formula  space group  case  theory  remark  result  lab value
tetragonal AgGaS₂  -  +1.5% [001] uniaxial strain  DFT (PBEsol)  doubtful  ε∞ (isotropic average) 7.643; orientationally averaged refractive index in the long-wavelength limit 2.764  unstrained AgGaS2 (chalcopyrite, I-42d): electronic permittivity = 5.7, refractive index = 2.4 (mid-infrared)
tetragonal MgIn₂GeN₄  #82  -  DFT (PBEsol)  doubtful  ε∞ (isotropic average) 7.002; orientationally averaged refractive index in the long-wavelength limit 2.646  -
tetragonal Na₂CuAsS₄  #121  -  DFT (PBEsol)  doubtful  ε∞ (isotropic average) 7.550; orientationally averaged refractive index in the long-wavelength limit 2.748  -
monoclinic ordered Mg₀.₂₅Zn₀.₂₅Cd₀.₅Te  #8  +3% biaxial strain parallel to (010), zero out-of-plane strain  DFT (PBEsol)  doubtful  ε∞ (isotropic average) 8.202; orientationally averaged refractive index in the long-wavelength limit 2.864  -
tetragonal KCdP  #129  -  DFT (PBEsol)  doubtful  ε∞ (isotropic average) 9.350; direction-averaged lattice contribution to the thermal conductivity at 300 K 2.704 W/m·K; κph(300 K) perpendicular to the c axis 3.312 W/m·K; lattice thermal conductivity in the c direction at 300 K 1.490 W/m·K; lattice thermal conductivity (κxx + κyy + κzz)/3 at 300 K with one isotope per element 2.736 W/m·K; orientationally averaged refractive index in the long-wavelength limit 3.058  -
geikielite (MgTiO₃)  -  +2% (11-20) biaxial strain  r²SCAN+D3(BJ)-ATM  -  ε∞ (isotropic average) 4.363; orientationally averaged refractive index in the long-wavelength limit 2.089  unstrained MgTiO3 (geikielite (hexagonal), R-3): refractive index = 2.19 (mean index)
orthorhombic Mg₂BiN₃  #36  -  DFT (r2SCAN)  doubtful  ε∞ (isotropic average) 6.629; orientationally averaged refractive index in the long-wavelength limit 2.575  -
Sr2AlO3H  I4mm  +3% biaxial strain in the (110) plane  AM05  -  ε∞ (isotropic average) 3.812; orientationally averaged refractive index in the long-wavelength limit 1.952  -
triclinic CsYIn₂I₄Br₂  #1  +1% [001] uniaxial strain  DFT (r2SCAN)  doubtful: this method may have relaxed the cell to another structure than the given one  ε∞ (isotropic average) 3.850  -
trigonal ordered Mg₀.₅Zn₀.₅S₀.₇₅Se₀.₂₅  #156  +1% [11-20] uniaxial strain  SOGGA  -  ε∞ (isotropic average) 5.334; orientationally averaged refractive index in the long-wavelength limit 2.310  -
trigonal PNO  #145  -  AM05  -  ε∞ (isotropic average) 3.434; orientationally averaged refractive index in the long-wavelength limit 1.853; birefringence Δn (ne − no) 0.034  -
rhombohedral ordered Mg₀.₂₅Cd₀.₇₅S₀.₅Se₀.₅  #160  -  DFT (PBEsol)  doubtful  ε∞ (isotropic average) 6.311; orientationally averaged refractive index in the long-wavelength limit 2.512  -
LuSbO3  R3m  -  GAM  -  ε∞ (isotropic average) 3.904; orientationally averaged refractive index in the long-wavelength limit 1.976; birefringence Δn (ne − no) -0.070  -
tetragonal LuPO₄  #125  -  DFT (r2SCAN)  -  ε∞ (isotropic average) 3.485; orientationally averaged refractive index in the long-wavelength limit 1.867; birefringence Δn (ne − no) -0.015  LuPO4 (I41/amd): refractive index = 1.675 (at 589 nm, in the basal plane)
Na2BeGeSe4  I-4  -  DFT (r2SCAN)  -  ε∞ (isotropic average) 5.241; orientationally averaged refractive index in the long-wavelength limit 2.289; birefringence Δn (ne − no) 0.002  -
RbCaH2F  P4/mmm  +1.6% uniaxial strain along [100]  DFT (LDA)  -  ε∞ (isotropic average) 2.919; orientationally averaged refractive index in the long-wavelength limit 1.708  -